Calculated properties

Task: estimate the PBE0-D3(BJ)/SMD//B3LYP-D4 result for the aqueous cleavage of the Ga-P bond of GaCl2(H2O)-PH2 (a cluster model of GaP) by HCl (3 further explicit waters, etchant at 1 mol/L, its parts already together, a path on which the metal first binds the new group) (remark: this method missed its lab check; the vibrations don't confirm a saddle; includes the metal's uptake of water; the metal may hold too few waters).
Answer: ΔG of TS2 vs. separated reactants (Ga–Cl formation, 25 °C) 15.1 kJ/mol

Q: What does HSE06 give for Cu on Zn's site next to Na on Zn's site in wurtzite ZnO in P63mc (charge 0, spin 1, about Cs symmetry, nucleus: O with 1 Cu at 1.93 Å and 3 Zn at 1.99 to 2.02 Å, 1.93 Å from the atom with the most spin)?
A: The net p-electron spin within the atom's projector augmented-wave sphere is 0.081 electrons.

Q: What does r2SCAN+rVV10 give for the reaction CH3* + H* → CH4(g) (recombinative desorption) at facing atoms of two dimer rows (Ge-CH3 and Sn-H) on otherwise bare Ge(001)-(2×1) (slab model with a 2.56 nm² lateral cell) (remark: this method missed its lab check on barriers)?
A: The activation energy is 1.80 eV and the activation energy of the reverse reaction starting from the adsorbed products is 1.74 eV.

Q: What does r2SCAN give for interstitial H in amorphous In-Al-Zn oxide (In:Al:Zn = 3:1:2) (charge -1, as a hydroxyl whose O is bonded to In at 2.13 Å, In at 2.14 Å, with the next O 1.72 Å from H) (remark: a learned potential made the glass; this method's wavenumbers just missed their lab check)?
A: The O-H stretching frequency in the harmonic approximation is 3249 1/cm, the O–H bond distance is 0.986 Å and the Q_B(H) is 0.61 e.

Q: What does r2SCAN give for an O vacancy near the interface of amorphous SiO2 on β-Ga2O3(-201) (5.1 Å into the amorphous SiO2 from interface 1, total charge 0, reaction: Si-Si + H2O → Si-OH + H-Si) (remark: one path at one site in one model; an end point may not be fully relaxed; the path dips below its end; not checked against measurements)?
A: The E_FS relative to neutral site + H2O(g) is -1.18 eV.

Q: What does r2SCAN on r2SCAN+rVV10 geometries give for a C atom (bonded to 3 H and N; one of 4 alike) of intact adsorbed Hf(NEtMe)4 on OH-terminated amorphous Al2O3 (7.2 OH nm⁻²) (coverage 0.45 × 10¹⁴ cm⁻²) (remark: one small patch, and a learned potential made the glass; the surface is metastable, as it has a lower form; at best metastable, as a reacted form is lower)?
A: The ground-state q_Bader(C) is 0.32 e, the Bader charge of C with the core hole (hole charge included) is -0.78 e, the increase in the adsorbate's Bader electron population with the core hole (an overestimate of the charge transfer) is 0.08 and the range (max − min) of C 1s shifts over like atoms in the initial-state approximation is 0.54 eV.

Task: estimate the HSE06 on r2SCAN geometries result for an O atom (bonded to 3 In and 1 Zn at 2.06 to 2.22 Å) in amorphous oxide of In and Zn in the atomic ratio 1:5 (pristine structure from quench run 4) (remark: such values missed their lab check; a learned potential made the glass; the sign means little, as η is near 1).
Answer: ¹⁷O C_Q 2.82 MHz

Task: estimate the HSE06 result for a near-interface V_C for SiO2 on polar-face 4H-SiC (model 3) (5.8 Å into the 4H-SiC from interface 2, the C face, (000-1), of 4H-SiC against SiO2, at a site bonded to 4 Si, Fermi level at the VBM of 4H-SiC, against graphite) (remark: one site in one model; not checked against measurements).
Answer: formation energy of the +2 charge state 1.64 eV, formation energy of the +1 charge state 3.11 eV, formation energy of the 0 charge state 4.68 eV, formation energy of the -1 charge state 7.51 eV and formation energy of the -2 charge state 10.26 eV

Q: What does rev-vdW-DF2 give for the band of the bend of CH bonded to two C and Ru (mixed with the rock of CH2 bonded to two C; the 4th highest in wavenumber of 5 such; 8 modes per cell) at the reacting site after the step Ru(EtCp)2 → C14H17Ru* + H* (Ru(EtCp)2 dissociates at a C-H bond of an ethyl's CH3) on pristine Ir(111) slab (computational cell 1.0 nm² in area) (remark: such values missed their lab check in r2SCAN+rVV10; the product may have lower forms)?
A: The harmonic vibrational frequency (intensity-weighted average) is 871 1/cm.

Q: What does PBEsol on HSE06 geometries give for nitrogen on the oxygen site in bixbyite In2O3 (charge +2, spin 1/2, about C1 symmetry, nucleus: In with 5 O at 2.09 to 2.21 Å and 1 N at 2.32 Å, 2.32 Å from the atom with the most spin)?
A: The ¹¹⁵In nuclear quadrupole coupling constant is 269 MHz and the Voronoi spin population of the atom is 0.018 electrons.

Task: estimate the harmonic transition-state theory on optB88-vdW//rev-vdW-DF2 result for the reaction MoBr4* → MoBr3* + Br* on Si-terminated tetragonal MoSi2(112) precovered with 6.5 CH3 per nm² (slab area 1.24 × 10⁻¹⁴ cm² per cell) (remark: the same calculation in rev-vdW-DF2 missed its lab check on clean surfaces' barriers; the layer has a lower arrangement that the search missed; the surface itself rearranges; the layer rearranges into a higher form than its reference, and a lower one may exist; may include a further rebuilding of the surface; may be too fast, as any rise to the separated fragments isn't counted).
Answer: common logarithm of the reaction probability per surface collision from the gas phase at 300 °C, layer blocking not included -13.0

Q: What does PBEsol give for polar orthorhombic HfO2 (space group 29) with cation-site Y at 12.5% and compensating O vacancies on 3.12% of the O sublattice ((111) film with ε_xx = ε_yy = -2% in the film plane, one quasirandom Hf28Y4O62 supercell, monodomain, index 1 for the long axis, index 3 for the polarization direction relative to fluorite) (remark: not checked against measurements)?
A: The stiffness tensor element c11 is 378 GPa, the stiffness tensor element c22 is 392 GPa, the stiffness tensor element c33 is 393 GPa, the stiffness tensor element c23 is 143 GPa, the stiffness tensor element c13 is 138 GPa and the stiffness tensor element c12 is 163 GPa.

Task: estimate the harmonic transition-state theory on rev-vdW-DF2 result for CH3NH* dissociating to CH3* + NH* on Al/Cu-terminated η2 CuAl(001) in the b < c < a axis convention (remark: this method missed its lab check on barriers).
Answer: log10 of the rate constant of the forward reaction in s⁻¹ at 200 °C -8.5, log10 of the rate constant of the forward reaction in s⁻¹ at 300 °C -4.5, log10 of the rate constant of the forward reaction in s⁻¹ at 400 °C -1.7 and log₁₀(k_−1/s⁻¹), reverse step, per site with θ = 1 for each reacting adsorbate, T = 300 °C -7.1

Q: What does G0W0@ωB97X-D3(BJ)//ωB97X-D3(BJ) give for gaseous TeCl(NCO) (name: chloro(isocyanato)tellurium)?
A: The E_B of occupied level 1 (numbered from the HOMO, degenerate levels grouped) is 8.7 eV.

Q: What does r2SCAN give for diffusion of the pair of substitutional S and a vacancy on Ni sites in bulk NiAl (remark: this method missed its lab check)?
A: The diffusion barrier is 2.88 eV.

Q: What does r2SCAN+rVV10 give for one adsorbed tin atom at a step with a triangular microfacet (B type) on the (111) surface of palladium (remark: this method missed its lab check on metal adatoms; the slab's magnetism may be an artefact)?
A: The adatom binding energy at the foot of the step, relative to the free atom (negative if bound) is -5.875 eV.